Calculated properties

TlIn3P4 in #215 | r2SCAN | computed minimum direct energy gap: 0.51 eV
RaS in Cmcm, K on Ra's site | the study of a defect (r2SCAN, against HSE06's band edges, with one trapped carrier's self-interaction removed) | E_form (mid-gap Fermi level, growth conditions favoring the defect): -0.17 eV
Ta6S in C2/c | r2SCAN | surface energy weighted by Wulff facet area fractions: 2.23 J/m2 | fraction of the Wulff shape covered by the predominant {hkl} family: 20 % | Wulff shape flatness: 1.11 | elongation ratio of the Wulff shape: 1.01 | equilibrium crystal shape (ECS) sphericity Ψ: 0.95 | energy of formation of a 5 nm nanocrystal: -0.015 eV per atom
InAl3Sb4 in #31 | DD-r2SCANH with spin-orbit coupling | DD-r²SCANH Eg(min. direct) − Eg(fundamental): 0.05 eV
InHf2ZrS6 in #8 | r2SCAN+rVV10 | mean atomic volume: 23.4 Å³ per atom
Zr6Pb4C3 in #166 | r2SCAN | mean atomic volume: 19.7 Å³ per atom
Zr4In2N in #141 | r2SCAN | magnetization M: 0.00 μ_B/atom
ScAl13As14 in #146 | r2SCAN+rVV10 | incompressibility: 76 GPa